First-principles data

BSe (Fmm2)
functional: PBEsol+D3(BJ)
lowest optical phonon frequency at Γ (imaginary shown as negative): 115.5 cm⁻¹

ordered Ga<sub>0.2</sub>Al<sub>0.8</sub>As (I-4)
functional: r²SCAN
lowest optical phonon frequency at Γ (imaginary shown as negative): 108.6 cm⁻¹
orientation-averaged phonon thermal conductivity at 300 K: 46.66 W/(m K)
lattice thermal conductivity κ<sub>⊥</sub> (normal to c) at 300 K: 47.16 W/(m K)
κ<sub>ph</sub> ∥ c at 300 K: 45.65 W/(m K)
κ<sub>l</sub>,avg (300 K, no isotope scattering): 47.25 W/(m K)

Zr4W (I4/m)
functional: r²SCAN
formation energy: 0.08 eV atom⁻¹

CsI<sub>6</sub>Li<sub>4</sub>Rb (C2/m)
functional: PET-MAD-S 1.6 (machine-learned potential)
atomic volume: 36.1 Å³ per atom

NbV<sub>2</sub>W<sub>5</sub> (I4/mmm)
functional: rMS-RPBEl
atomic volume: 15.4 Å³ per atom

Al<sub>4</sub>AsP<sub>2</sub>Sb (Pmm2)
functional: HISS
directionally averaged hole effective mass (harmonic mean): 0.355 m0
isotropic shear modulus μ (Hill approximation): 47.41 GPa
E<sub>VRH</sub>: 119.0 GPa
highest Gamma-point phonon wavenumber of the calculated cell: 418.3 cm⁻¹
Poisson's ratio (Voigt–Reuss–Hill average): 0.256
estimated Vickers hardness (empirical correlation): 7.159 GPa

Ca<sub>4</sub>Cu (Pm-3m)
functional: MACE-MPA-0 (machine-learned potential)
remark: without LO-TO splitting
highest phonon wavenumber at q = 0 (without LO–TO splitting): 198 cm⁻¹

GeSiTa<sub>2</sub>Zr<sub>2</sub> (Cmcm)
functional: GAM
formation energy: -0.70 eV atom⁻¹

Ga<sub>2</sub>Li<sub>2</sub>S<sub>3</sub>Se (C2)
functional: r²SCAN
theoretical bandgap: 3.35 eV

O<sub>2</sub>YZr (P4/mmm)
functional: MACE-MPA-0 (machine-learned potential)
isotropic shear modulus μ (Hill approximation): 28.70 GPa
E<sub>VRH</sub>: 81.74 GPa
elastic constant C<sub>11</sub>: 253.4 GPa
elastic constant C<sub>12</sub>: 176.5 GPa
elastic constant C<sub>13</sub>: 147.4 GPa
elastic constant C<sub>33</sub>: 194.5 GPa

AlB<sub>2</sub>N<sub>3</sub> (P3m1), +0.5% uniaxial deformation along [11-20]
functional: HSE06
theoretical minimum direct band gap: 5.727 eV

Bi<sub>2</sub>CdK<sub>2</sub>Mg (P-4m2)
functional: PBEsol
formation energy: -0.41 eV atom⁻¹

BiYZr (P4/nmm)
functional: PBEsol
remark: without LO-TO splitting
highest phonon wavenumber at q = 0 (without LO–TO splitting): 223 cm⁻¹

AsGa<sub>2</sub>In<sub>2</sub>Sb<sub>3</sub> (Pmm2)
functional: HSE06
theoretical bandgap: 0.21 eV

TiNbAlC (P63mc)
functional: PBEsol
atomic volume: 13.9 Å³ per atom

Ga<sub>3</sub>InP<sub>3</sub>Sb (R3m)
functional: HSE12s
theoretical bandgap: 0.00 eV